cubic IrSbTe in P2₁3, No. 198 | derived from VASP (r2SCAN) and from the RPA on formation and cohesion (on r2SCAN's orbitals) | absolute difference between the RPA and DFT formation energies: 0.02 eV per atom
tetragonal AlGaK₂S₄ in I4̄, No. 82 | derived from our DFT code (r2SCAN) and from the RPA on formation and cohesion (on r2SCAN's orbitals) | absolute difference between the RPA and DFT formation energies: 0.04 eV per atom
orthorhombic C₂LaY in Pmn2₁, No. 31 | derived from our DFT code (PBEsol) and from the RPA on formation and cohesion (on r2SCAN's orbitals) | absolute difference between the RPA and DFT formation energies: 0.06 eV per atom
VN in P63/mmc | derived from our DFT code (r2SCAN) and from the RPA on formation and cohesion (on r2SCAN's orbitals) | absolute difference between the RPA and DFT formation energies: 0.16 eV per atom
NbO-type tungsten mononitride | derived from our DFT code (r2SCAN) and from the RPA on formation and cohesion (on r2SCAN's orbitals) | absolute difference between the RPA and DFT formation energies: 0.13 eV per atom
ZrTe in I41md | derived from our DFT code (r2SCAN) and from the RPA on formation and cohesion (on r2SCAN's orbitals) | absolute difference between the RPA and DFT formation energies: 0.02 eV per atom
rhombohedral AlCl₃Cs in R3̄m, No. 166 | derived from our DFT code (r2SCAN) and from the RPA on formation and cohesion (on r2SCAN's orbitals) | absolute difference between the RPA and DFT formation energies: 0.03 eV per atom